First-principles data

Q: What does HSE06 hybrid DFT give for Hf₂SnPbO₈ (C2, #5) (remark: doubtful: it includes the strain energy of another functional's geometry)?
A: The energy of mixing from HfSnO4 and HfPbO4 in the C2/c structure is 7.350 meV/atom.